{"compound": "actinium nitride AcN2", "space_group": "C2/c, no. 15", "method": "DFT-r2SCAN", "volumetric mass density [g cm⁻³]": 8.76, "decomposition energy ΔE_d (compound minus competing phases) [meV per atom]": -71, "cohesive energy [eV atom⁻¹]": 5.30, "DOS at E_F [per eV per atom]": 0.55}
{"compound": "Mo2ThGe2C", "space_group": "P4/mmm, no. 123", "method": "r2SCAN+rVV10", "volumetric mass density [g cm⁻³]": 9.76, "decomposition energy ΔE_d (compound minus competing phases) [meV per atom]": -39, "cohesive energy [eV atom⁻¹]": 6.17, "DOS at E_F [per eV per atom]": 0.43}
{"compound": "ZrGeTe4", "space_group": "Cmc2_1, no. 36", "method": "rev-vdW-DF2", "volumetric mass density [g cm⁻³]": 6.31, "decomposition energy ΔE_d (compound minus competing phases) [meV per atom]": -5}
{"compound": "Cu-Al-Sn compound Cu15Al4Sn", "space_group": "P4/m, no. 83", "method": "DFT-r2SCAN", "volumetric mass density [g cm⁻³]": 7.86, "decomposition energy ΔE_d (compound minus competing phases) [meV per atom]": 30, "cohesive energy [eV atom⁻¹]": 3.93, "DOS at E_F [per eV per atom]": 0.27}
{"compound": "Ni-Al compound Ni5Al6", "space_group": "Immm, no. 71", "method": "DFT-r2SCAN", "volumetric mass density [g cm⁻³]": 5.50, "decomposition energy ΔE_d (compound minus competing phases) [meV per atom]": 24, "cohesive energy [eV atom⁻¹]": 4.71, "DOS at E_F [per eV per atom]": 0.41}
{"compound": "GaCd32Se8S24", "space_group": "Cm, no. 8", "system": "no spin", "method": "r2SCAN+rVV10", "volumetric mass density [g cm⁻³]": 5.03, "cohesive energy [eV atom⁻¹]": 2.89, "DOS at E_F [per eV per atom]": 0.048}
{"compound": "silver tantalum technetium oxide Ag16Ta15TcO48", "space_group": "P1, no. 1", "method": "DFT-r2SCAN", "volumetric mass density [g cm⁻³]": 9.12, "decomposition energy ΔE_d (compound minus competing phases) [meV per atom]": 23, "cohesive energy [eV atom⁻¹]": 6.00, "DOS at E_F [per eV per atom]": 0.00}
{"compound": "OsIn12Zn11Ag12Se36", "space_group": "Cm, no. 8", "method": "r2SCAN+rVV10", "volumetric mass density [g cm⁻³]": 5.75, "decomposition energy ΔE_d (compound minus competing phases) [meV per atom]": 63, "cohesive energy [eV atom⁻¹]": 3.23, "DOS at E_F [per eV per atom]": 0.02}
{"compound": "yttrium beryllium boride Y27BeB53", "space_group": "P-6m2, no. 187", "system": "no spin", "method": "DFT-r2SCAN", "volumetric mass density [g cm⁻³]": 5.00, "cohesive energy [eV atom⁻¹]": 6.08, "DOS at E_F [per eV per atom]": 0.294}
{"compound": "La-Ir compound LaIr3", "space_group": "R-3m, no. 166", "method": "DFT-r2SCAN", "volumetric mass density [g cm⁻³]": 16.02, "decomposition energy ΔE_d (compound minus competing phases) [meV per atom]": 4, "cohesive energy [eV atom⁻¹]": 6.91, "DOS at E_F [per eV per atom]": 0.81}
{"compound": "Sc2FeAl8", "space_group": "P4/mmm", "method": "DFT-r2SCAN", "volumetric mass density [g cm⁻³]": 3.30, "decomposition energy ΔE_d (compound minus competing phases) [meV per atom]": 14, "cohesive energy [eV atom⁻¹]": 4.18, "DOS at E_F [per eV per atom]": 0.30}
{"compound": "calcium ruthenium tungsten oxide Ca24Ru5WO36", "space_group": "P-1, no. 2", "method": "DFT-r2SCAN", "volumetric mass density [g cm⁻³]": 4.39, "decomposition energy ΔE_d (compound minus competing phases) [meV per atom]": 50, "cohesive energy [eV atom⁻¹]": 5.64}